Relaxed structures from a DFT study of these cases:
- an O vacancy with added H near the interface of amorphous ZrO2 on amorphous Al2O3
- an O vacancy near the interface of amorphous ZrO2 on amorphous Al2O3

They can include metastable forms and reference structures, such as a clean host or a free molecule. Learned potentials proposed many of the starting structures, and made any amorphous part.

A periodic cell (Al52HO157Zr40, charge +1), relaxed in HSE06:
250
Lattice="11 0 0 0 11 0 0 0 23.5601" pbc="T T T"
O 0.686 4.544 0.162
Zr 10.976 6.572 0.208
Zr 4.606 2.293 0.428
Zr 1.052 9.495 0.357
O 3.807 5.414 0.513
O 6.955 7.214 0.546
O 2.271 0.158 0.554
O 9.581 3.106 0.567
Zr 8.077 1.817 0.791
O 9.883 8.211 1.049
Zr 7.917 8.9 1.019
Zr 4.396 10.03 1.058
O 8.478 10.935 1.362
O 1.343 7.647 1.458
O 4.283 7.772 1.456
O 7.408 4.982 1.588
O 0.853 1.962 1.673
O 6.207 9.811 1.767
Zr 5.376 5.787 1.905
O 4.261 1.079 1.986
O 4.985 3.661 2.027
O 10.169 5.782 2.112
Zr 10.987 3.807 2.171
O 0.601 9.957 2.318
O 6.907 1.612 2.547
O 3.213 9.838 2.727
Zr 2.041 0.607 2.755
Zr 10.666 8.149 2.977
O 1.611 4.309 3.1
O 8.433 8.981 3.087
Zr 2.98 7.9 3.315
Zr 8.332 5.363 3.36
O 3.933 6.119 3.388
O 6.662 6.703 3.373
Zr 7.414 10.791 3.393
Zr 5.181 2.345 3.579
O 9.501 3.609 3.587
O 1.236 7.137 3.986
O 9.06 0.733 4.145
O 3.323 1.531 4.15
O 6.976 3.924 4.174
O 9.426 7.01 4.33
O 0.985 0.777 4.468
O 6.069 9.595 4.464
Zr 2.723 4.902 4.592
O 4.455 3.861 4.7
Zr 7.508 7.973 4.831
O 10.922 9.018 4.899
Zr 8.37 2.499 4.988
O 6.506 1.459 5.143
O 3.516 8.303 5.254
Zr 10.406 10.854 5.479
O 7.599 5.997 5.635
O 8.508 9.689 5.641
O 1.859 3.376 5.705
Zr 5.943 4.707 5.914
Zr 0.005 7.188 5.945
Zr 2.364 1.384 5.966
O 1.684 5.896 6.114
O 10.023 1.921 6.232
Zr 4.869 9.483 6.152
O 10.302 5.222 6.275
O 4.188 0.433 6.413
O 4.247 5.832 6.418
O 7.781 3.538 6.642
O 6.575 8.33 6.636
O 1.342 10.83 6.74
O 5.027 3.261 7.163
Zr 0.794 4.168 7.231
Zr 8.579 5.334 7.437
Zr 2.996 6.948 7.444
O 1.186 8.111 7.36
Zr 5.862 1.432 7.48
O 10.011 10.447 7.55
O 9.45 7.41 7.575
Zr 7.931 9.662 7.567
O 7.87 0.796 7.68
O 1.523 2.282 7.926
O 6.504 5.386 7.905
O 3.853 8.727 7.945
O 5.925 10.337 7.947
Zr 9.688 1.572 8.223
O 10.066 3.735 8.379
Zr 0.849 9.87 8.413
O 1.546 5.625 8.551
Zr 5.232 4.301 8.946
O 4.309 1.097 9.071
O 6.351 2.577 9.216
O 3.316 3.648 9.433
O 8.703 5.691 9.434
O 4.009 6.212 9.409
O 0.058 0.626 9.539
O 8.557 9.262 9.51
Zr 4.423 10.026 9.5
O 2.363 10.608 9.563
Zr 2.277 1.741 9.772
Zr 9.614 7.429 9.891
O 9.044 2.095 10.06
O 0.449 8.507 10.117
O 5.868 8.505 10.205
Zr 2.284 5.118 10.31
Zr 9.503 4.057 10.539
O 1.125 3.54 10.614
Zr 5.532 1.897 10.94
O 5.82 10.903 10.855
O 5.371 4.153 11.028
O 10.678 5.903 11.057
Zr 4.695 7.178 11.088
O 3.439 8.81 11.078
Zr 7.408 9.618 11.191
Zr 10.213 0.905 11.439
O 3.616 1.787 11.444
O 8.576 7.781 11.573
O 8.056 4.366 11.739
O 1.273 1.342 11.78
O 8.294 0.315 11.912
Zr 1.478 8.95 11.877
O 3.046 6.15 11.956
O 10.211 2.832 12.147
O 6.24 6.458 12.21
Al 6.444 4.632 12.315
O 10.92 10.092 12.347
Al 0.918 3.148 12.361
O 6.524 2.187 12.711
Al 10.76 6.13 12.822
Al 2.734 1.237 12.916
Al 7.628 7.248 13.088
O 0.994 7.42 13.058
O 7.102 9.033 13.102
O 0.792 4.756 13.208
Al 8.09 1.408 13.432
O 2.095 10.453 13.471
O 2.104 2.791 13.632
O 9.109 6.093 13.612
O 4.245 0.63 13.714
H 4.602 3.344 13.741
Al 2.737 6.551 13.745
O 9.861 0.858 13.791
O 3.496 8.186 13.977
O 6.67 4.582 14.08
Al 0.273 10.733 14.127
Al 5.513 1.766 14.202
O 8.665 2.861 14.388
Al 8.389 4.58 14.403
O 4.38 5.856 14.443
Al 3.658 10.028 14.444
O 6.936 0.561 14.538
Al 6.847 9.802 14.686
O 6.851 7.235 14.835
Al 1.491 4.093 14.867
Al 4.926 7.503 15.035
Al 10.203 2.157 15.106
Al 5.197 4.382 15.091
O 0.803 1.162 15.214
O 1.976 5.834 15.226
O 5.224 9.378 15.164
O 10.719 9.662 15.401
O 10.791 3.877 15.516
O 5.284 2.618 15.762
O 8.119 9.283 15.809
O 3.199 10.889 15.976
O 8.425 5.153 16.102
Al 8.111 7.463 16.108
Al 2.193 1.379 16.242
O 2.384 3.212 16.18
O 9.866 7.143 16.392
O 9.527 1.271 16.474
Al 9.214 10.479 16.58
Al 10.205 5.235 16.7
O 4.204 7.294 16.685
Al 10.973 8.502 16.706
Al 2.3 6.34 16.945
O 5.684 4.868 16.985
O 1.566 7.994 17.342
Al 4.139 10.484 17.434
Al 5.5 2.377 17.494
Al 7.4 4.748 17.495
O 0.718 5.613 17.52
O 7.208 7.184 17.611
O 7.211 2.921 17.674
O 7.918 0.061 17.802
Al 8.475 1.718 17.781
O 10.268 9.759 17.826
O 5.311 0.709 17.928
Al 5.453 7.623 17.889
O 2.498 1.554 17.953
Al 2.526 3.415 17.967
O 3.113 5.211 18.072
O 5.332 9.334 18.076
O 9.697 4.438 18.242
O 2.756 10.142 18.486
O 4.321 3.189 18.632
Al 4.797 5 18.604
Al 6.613 10.413 18.786
Al 1.977 8.682 18.928
O 1.178 3.578 19.125
Al 0.183 5.05 19.19
O 7.576 5.195 19.206
O 9.13 2.069 19.34
O 5.205 6.615 19.286
Al 7.869 7.078 19.405
Al 10.58 10.441 19.441
Al 2.518 0.588 19.544
O 7.412 8.964 19.569
O 9.57 7.054 19.705
O 0.709 0.737 19.755
Al 8.791 3.889 19.751
O 0.558 9.049 19.896
O 0.99 6.289 20.235
O 2.93 7.966 20.201
O 6.607 0.466 20.33
Al 0.83 2.42 20.43
O 5.236 4.485 20.437
O 2.603 2.067 20.549
Al 3.852 3.272 20.616
O 9.33 10.784 20.593
Al 8.185 1.307 20.701
Al 10.867 7.615 20.654
O 10.269 4.155 20.77
O 3.633 10.702 20.789
O 7.739 3.078 20.973
Al 2.578 6.365 21.049
Al 5.667 6.125 21.116
O 7.144 7.084 21.111
Al 7.123 8.831 21.293
O 2.871 4.596 21.377
Al 3.861 8.952 21.382
Al 5.178 0.343 21.469
O 4.956 2.29 21.627
O 5.539 9.434 21.707
Al 6.307 3.503 21.803
O 4.282 6.992 21.897
O 0.383 2.415 22.173
Al 9.413 10.651 22.345
O 0.024 8.087 22.365
O 8.417 1.087 22.48
O 6.374 5.116 22.515
Al 10.296 3.86 22.598
O 8.25 9.332 22.573
O 1.949 6.43 22.775
O 9.358 5.509 22.948
O 3.07 8.928 23.079
O 10.968 10.934 23.075
Al 2.455 4.591 23.158
O 5.034 0.398 23.25
Al 1.254 1.571 23.506
O 2.731 2.822 23.471
O 6.537 2.751 23.479
Al 7.688 5.714 23.515
Al 3.45 7.131 23.546

A periodic cell (Al52HO157Zr40, net moment 1 μB), relaxed in HSE06:
250
Lattice="11 0 0 0 11 0 0 0 23.5601" pbc="T T T"
Al 3.273 7.133 0.105
O 0.701 4.506 0.155
Zr 0.016 6.552 0.179
Zr 4.622 2.217 0.414
Zr 1.099 9.462 0.387
O 9.603 3.081 0.528
O 7.103 7.264 0.483
O 2.29 0.14 0.585
O 3.731 5.407 0.561
Zr 8.123 1.774 0.802
O 10.079 8.273 1.058
Zr 8.029 8.918 1.063
Zr 4.473 9.969 1.072
O 1.646 7.562 1.276
O 4.367 7.752 1.449
O 8.588 10.927 1.392
O 7.415 4.996 1.588
O 0.857 1.944 1.676
O 6.303 9.808 1.765
Zr 5.34 5.751 1.887
O 4.331 1.033 1.982
O 4.99 3.627 1.996
O 10.216 5.842 2.108
Zr 0.011 3.808 2.164
O 0.723 9.837 2.37
O 6.949 1.584 2.539
O 3.299 9.83 2.727
Zr 2.067 0.573 2.76
O 1.607 4.316 3.1
Zr 10.639 8.087 3.057
O 8.489 8.947 3.115
Zr 3 7.895 3.291
Zr 8.301 5.347 3.381
O 3.94 6.093 3.374
O 6.658 6.695 3.368
Zr 7.431 10.785 3.462
Zr 5.197 2.32 3.564
O 9.5 3.606 3.565
O 1.245 7.141 3.905
O 3.31 1.531 4.115
O 9.098 0.735 4.159
O 6.973 3.909 4.184
O 9.402 6.963 4.373
O 0.986 0.721 4.467
O 6.056 9.557 4.457
Zr 2.735 4.9 4.611
O 4.457 3.824 4.695
Zr 7.473 7.947 4.856
Zr 8.376 2.492 4.99
O 10.877 8.968 4.974
O 6.541 1.397 5.06
O 3.489 8.316 5.219
Zr 10.4 10.837 5.52
O 8.455 9.71 5.631
O 1.844 3.349 5.663
O 7.555 5.977 5.666
Zr 5.907 4.694 5.944
Zr 2.346 1.365 5.963
Zr 10.945 7.145 6.042
O 1.637 5.891 6.08
Zr 4.821 9.465 6.157
O 4.165 0.424 6.336
O 10.019 1.927 6.275
O 10.241 5.17 6.278
O 4.206 5.836 6.34
O 6.54 8.323 6.646
O 7.752 3.488 6.656
O 1.286 10.848 6.77
O 4.941 3.267 7.197
Zr 0.757 4.112 7.191
O 1.152 8.08 7.412
Zr 5.752 1.422 7.54
Zr 8.541 5.268 7.504
Zr 2.976 6.904 7.498
O 9.435 7.302 7.626
Zr 7.837 9.717 7.57
O 9.929 10.454 7.579
O 7.788 0.826 7.702
O 1.575 2.298 7.923
O 6.476 5.323 7.921
O 5.85 10.343 7.921
O 3.796 8.73 7.955
Zr 9.587 1.609 8.265
O 10.04 3.734 8.41
Zr 0.755 9.853 8.446
O 1.568 5.496 8.455
O 4.097 1.035 8.96
Zr 5.147 4.303 9
O 6.227 2.502 9.238
O 4.041 6.127 9.279
O 0.001 0.701 9.534
O 8.631 5.595 9.532
O 8.384 9.243 9.48
Zr 4.351 10.023 9.552
O 3.293 3.608 9.68
O 2.227 10.46 9.734
Zr 2.267 1.761 9.782
Zr 9.485 7.443 9.925
O 0.136 8.657 10.042
O 8.992 2.186 10.126
O 5.746 8.52 10.214
Zr 2.204 5.288 10.322
O 0.895 3.708 10.62
Zr 9.618 4.079 10.616
O 2.29 7.269 10.679
O 5.868 10.995 10.68
Zr 5.567 1.927 11.064
O 5.548 4.112 11.06
O 10.597 6.057 11.125
Zr 4.413 7.258 11.161
Zr 7.275 9.608 11.182
O 3.646 9.191 11.414
Zr 10.199 0.879 11.476
O 3.673 1.641 11.471
O 8.445 7.845 11.594
Zr 1.579 8.955 11.643
O 1.289 1.442 11.758
O 8.248 0.329 11.923
O 8.231 4.464 12.107
O 6.142 6.567 12.232
O 10.209 2.786 12.253
Al 6.523 4.84 12.27
O 10.956 10.117 12.304
Al 0.918 3.205 12.355
H 3.262 5.94 12.417
Al 2.724 1.231 12.931
O 6.446 2.115 12.886
Al 10.787 6.279 12.885
Al 7.545 7.351 13.12
O 1.107 7.485 13.135
O 0.758 4.817 13.213
O 6.971 9.107 13.161
O 2.105 10.486 13.43
Al 8.099 1.351 13.481
O 2.218 2.9 13.562
O 9.107 6.301 13.685
O 4.232 0.666 13.837
O 9.827 0.784 13.827
Al 2.69 6.675 13.899
O 6.613 4.641 14.034
Al 8.398 4.571 14.133
Al 0.307 10.693 14.069
O 3.534 8.237 14.194
Al 5.617 1.563 14.381
O 8.63 2.837 14.423
Al 3.579 10.054 14.463
O 7.019 0.487 14.684
O 4.369 5.904 14.664
Al 6.854 9.717 14.825
Al 1.518 4.085 14.855
O 6.777 7.332 14.909
O 0.832 1.205 15.102
Al 10.2 2.136 15.079
Al 4.915 7.568 15.204
Al 5.398 4.653 15.3
O 1.935 5.828 15.303
O 5.191 9.523 15.438
O 10.79 9.659 15.406
O 5.213 2.854 15.535
O 10.808 3.85 15.474
O 8.211 9.194 15.831
O 8.407 5.215 15.97
O 3.045 10.803 15.979
Al 8.187 7.325 16.094
Al 2.163 1.337 16.246
O 2.362 3.19 16.193
O 9.96 7.091 16.388
O 9.584 1.23 16.478
Al 9.307 10.429 16.546
Al 10.206 5.186 16.617
Al 0.036 8.467 16.691
O 4.348 7.392 16.865
Al 2.193 6.234 17.037
O 5.827 4.89 17.063
Al 4.343 10.323 17.19
Al 5.471 2.446 17.31
O 5.255 0.776 17.413
O 1.602 7.918 17.355
O 7.217 2.856 17.529
Al 7.618 4.659 17.508
O 0.659 5.5 17.572
Al 8.471 1.659 17.744
O 7.351 7.161 17.684
O 10.338 9.713 17.819
O 8.007 10.975 17.82
O 2.434 1.539 17.955
Al 2.501 3.378 17.988
Al 5.619 7.647 18.02
O 9.534 4.355 18.105
O 3.152 5.185 18.094
O 5.546 9.375 18.211
O 2.968 10.067 18.407
O 4.367 3.177 18.583
Al 4.868 4.993 18.635
Al 2.118 8.656 18.891
Al 6.91 10.216 18.925
O 1.124 3.545 19.156
O 9.09 2.046 19.317
Al 0.097 5.048 19.25
O 7.579 5.108 19.251
O 5.293 6.591 19.367
Al 10.669 10.374 19.431
Al 2.652 0.499 19.46
Al 7.996 6.931 19.465
O 9.729 6.807 19.674
O 7.664 8.816 19.713
O 0.83 0.624 19.768
Al 8.769 3.82 19.771
O 0.649 8.971 19.84
O 1.105 6.221 20.195
O 3.014 7.915 20.187
O 6.67 0.407 20.285
Al 0.966 2.304 20.404
O 2.719 1.998 20.473
O 5.303 4.433 20.453
Al 3.942 3.215 20.591
Al 10.992 7.536 20.615
O 9.418 10.779 20.574
Al 8.227 1.27 20.712
O 10.206 4.213 20.749
O 3.71 10.623 20.774
O 7.78 3.024 21.037
Al 2.671 6.304 21.031
Al 5.688 6.074 21.181
O 7.247 6.936 21.182
Al 5.241 0.262 21.448
O 2.954 4.521 21.365
Al 7.225 8.671 21.42
Al 3.935 8.867 21.402
O 5.024 2.217 21.609
O 5.638 9.348 21.682
Al 6.342 3.453 21.85
O 4.296 6.946 21.947
O 0.426 2.41 22.113
O 0.042 8.047 22.316
Al 9.495 10.625 22.327
O 8.442 1.016 22.481
Al 10.314 3.846 22.566
O 6.352 5.061 22.598
O 8.37 9.294 22.6
O 1.931 6.344 22.686
O 9.394 5.494 22.956
Al 2.47 4.541 23.132
O 3.102 8.921 23.069
O 0.037 10.941 23.07
O 5.064 0.321 23.227
Al 1.246 1.532 23.504
O 6.556 2.68 23.5
O 2.749 2.769 23.452
Al 7.72 5.711 23.512

A periodic cell (Al52HO157Zr40, charge -1), relaxed in HSE06:
250
Lattice="11 0 0 0 11 0 0 0 23.5601" pbc="T T T"
Al 3.279 7.137 0.094
O 0.711 4.511 0.151
Zr 0.026 6.557 0.178
Zr 4.631 2.226 0.413
Zr 1.105 9.467 0.389
O 9.61 3.088 0.525
O 3.736 5.409 0.548
O 7.12 7.269 0.479
O 2.294 0.146 0.575
Zr 8.129 1.778 0.797
O 10.091 8.275 1.058
Zr 8.04 8.925 1.065
Zr 4.481 9.973 1.059
O 1.664 7.563 1.253
O 4.38 7.751 1.433
O 8.604 10.93 1.366
O 7.42 4.995 1.593
O 0.865 1.952 1.671
O 6.31 9.814 1.757
Zr 5.343 5.753 1.886
O 4.329 1.039 1.974
O 4.994 3.629 1.989
O 10.231 5.847 2.103
Zr 0.016 3.817 2.168
O 0.729 9.835 2.366
O 6.94 1.58 2.503
O 3.299 9.833 2.696
Zr 2.07 0.575 2.758
O 1.608 4.315 3.107
Zr 10.639 8.077 3.064
O 8.49 8.951 3.112
Zr 3.005 7.895 3.272
Zr 8.289 5.343 3.401
O 3.94 6.087 3.363
O 6.654 6.698 3.357
Zr 7.421 10.794 3.466
Zr 5.2 2.316 3.56
O 9.501 3.606 3.564
O 1.254 7.138 3.879
O 9.104 0.729 4.142
O 3.316 1.517 4.115
O 6.966 3.896 4.18
O 9.399 6.956 4.368
O 0.983 0.72 4.457
O 6.06 9.553 4.453
Zr 2.739 4.906 4.625
O 4.456 3.817 4.69
Zr 7.47 7.951 4.853
O 6.56 1.365 4.998
Zr 8.38 2.481 4.987
O 10.876 8.954 4.975
O 3.494 8.348 5.167
Zr 10.398 10.828 5.522
O 7.553 5.964 5.642
O 8.455 9.707 5.628
O 1.858 3.344 5.666
Zr 5.896 4.691 5.948
Zr 2.339 1.353 5.966
O 1.629 5.893 6.073
Zr 10.936 7.139 6.063
Zr 4.811 9.455 6.164
O 4.155 0.417 6.345
O 10.008 1.908 6.27
O 10.238 5.157 6.274
O 4.193 5.836 6.323
O 7.755 3.481 6.645
O 6.539 8.312 6.639
O 1.263 10.837 6.754
O 4.951 3.265 7.201
Zr 0.756 4.099 7.197
O 1.146 8.072 7.422
Zr 8.541 5.253 7.501
Zr 2.958 6.87 7.544
Zr 5.728 1.412 7.594
O 9.429 7.287 7.615
Zr 7.83 9.711 7.573
O 9.916 10.447 7.579
O 7.773 0.82 7.704
O 1.574 2.275 7.919
O 6.476 5.326 7.905
O 3.794 8.711 7.938
O 5.847 10.325 7.918
Zr 9.573 1.598 8.271
O 10.034 3.717 8.404
O 1.552 5.47 8.442
Zr 0.747 9.845 8.457
O 4.125 1.033 8.979
Zr 5.149 4.319 9.015
O 6.241 2.514 9.245
O 4.025 6.104 9.255
O 10.983 0.685 9.535
O 8.627 5.576 9.527
O 8.361 9.219 9.476
Zr 4.358 9.988 9.563
O 3.31 3.577 9.665
O 2.233 10.482 9.683
Zr 2.267 1.748 9.787
Zr 9.472 7.432 9.942
O 0.106 8.656 10.035
O 8.976 2.177 10.12
O 5.726 8.531 10.249
Zr 2.23 5.27 10.337
O 0.889 3.687 10.626
Zr 9.619 4.061 10.619
O 2.239 7.263 10.628
O 5.882 0.007 10.663
Zr 5.561 1.926 11.059
O 5.567 4.106 11.061
O 10.562 6.046 11.14
Zr 4.325 7.213 11.248
Zr 7.237 9.576 11.181
O 3.615 9.214 11.398
Zr 10.196 0.838 11.479
O 3.668 1.64 11.478
O 8.437 7.838 11.611
Zr 1.593 8.899 11.663
O 1.288 1.424 11.759
O 8.252 0.309 11.934
O 8.238 4.454 12.122
O 10.195 2.748 12.249
Al 6.529 4.836 12.278
H 3.229 5.821 12.302
O 6.14 6.552 12.262
O 10.964 10.108 12.323
Al 0.902 3.185 12.355
Al 2.721 1.224 12.934
O 6.452 2.109 12.882
Al 10.751 6.265 12.897
Al 7.524 7.347 13.134
O 0.705 4.79 13.221
O 1.038 7.477 13.169
O 6.949 9.102 13.177
Al 8.106 1.341 13.478
O 2.104 10.504 13.471
O 2.208 2.896 13.563
O 9.077 6.299 13.708
O 4.243 0.666 13.834
Al 2.683 6.721 13.837
O 9.825 0.771 13.851
O 6.611 4.617 14.045
Al 8.394 4.561 14.137
Al 0.311 10.691 14.076
O 3.491 8.271 14.304
Al 5.626 1.566 14.373
O 8.633 2.83 14.432
Al 3.574 10.075 14.494
O 7.021 0.489 14.693
O 4.381 5.912 14.662
Al 1.511 4.103 14.841
Al 6.852 9.717 14.837
O 6.764 7.338 14.935
O 0.829 1.212 15.12
Al 10.202 2.135 15.086
Al 4.896 7.568 15.228
Al 5.393 4.651 15.302
O 1.95 5.841 15.271
O 10.793 9.665 15.422
O 10.808 3.848 15.49
O 5.197 9.54 15.482
O 5.215 2.84 15.552
O 8.216 9.196 15.836
O 8.41 5.21 15.982
O 3.077 10.86 16
Al 8.187 7.327 16.095
Al 2.164 1.368 16.248
O 2.365 3.214 16.189
O 9.959 7.092 16.397
O 9.593 1.233 16.491
Al 9.317 10.431 16.545
Al 10.215 5.19 16.618
Al 0.037 8.466 16.694
O 4.337 7.373 16.892
Al 2.219 6.248 17.006
O 5.828 4.886 17.068
Al 4.36 10.34 17.202
Al 5.48 2.447 17.327
O 1.607 7.924 17.351
O 5.283 0.778 17.498
O 7.227 2.862 17.542
Al 7.618 4.666 17.512
O 0.681 5.508 17.556
Al 8.478 1.659 17.75
O 7.352 7.163 17.689
O 10.338 9.709 17.827
O 8.012 10.977 17.822
O 2.438 1.564 17.958
Al 2.499 3.402 17.982
Al 5.62 7.647 18.028
O 9.556 4.371 18.118
O 3.157 5.194 18.089
O 5.541 9.37 18.227
O 2.968 10.078 18.403
O 4.369 3.187 18.592
Al 4.869 5 18.635
Al 2.126 8.662 18.883
Al 6.902 10.231 18.92
O 1.131 3.557 19.159
Al 0.107 5.059 19.238
O 9.105 2.053 19.318
O 7.591 5.116 19.253
O 5.297 6.59 19.374
Al 10.676 10.379 19.432
Al 2.658 0.51 19.454
Al 8.004 6.944 19.463
O 9.736 6.825 19.673
O 7.667 8.831 19.708
O 0.834 0.634 19.762
Al 8.784 3.829 19.772
O 0.663 8.981 19.842
O 1.113 6.232 20.183
O 3.026 7.922 20.178
O 6.681 0.413 20.289
Al 0.971 2.312 20.402
O 2.722 2.002 20.479
O 5.315 4.436 20.457
Al 3.949 3.217 20.582
Al 0.002 7.545 20.613
O 9.428 10.785 20.576
Al 8.238 1.276 20.71
O 10.217 4.224 20.752
O 3.72 10.631 20.767
O 7.788 3.031 21.03
Al 2.68 6.31 21.02
Al 5.699 6.079 21.182
O 7.253 6.948 21.175
Al 5.248 0.273 21.444
O 2.961 4.527 21.352
Al 7.232 8.682 21.415
Al 3.943 8.876 21.395
O 5.033 2.221 21.599
O 5.644 9.355 21.681
Al 6.349 3.46 21.843
O 4.304 6.95 21.941
O 0.431 2.415 22.111
O 0.048 8.051 22.314
Al 9.499 10.632 22.331
O 8.45 1.026 22.475
Al 10.323 3.853 22.568
O 6.367 5.068 22.595
O 8.377 9.299 22.596
O 1.937 6.346 22.67
O 9.401 5.498 22.956
Al 2.477 4.545 23.121
O 3.111 8.927 23.058
O 0.044 10.945 23.065
O 5.073 0.33 23.221
O 2.758 2.774 23.442
Al 1.254 1.538 23.501
O 6.564 2.688 23.489
Al 7.731 5.711 23.522
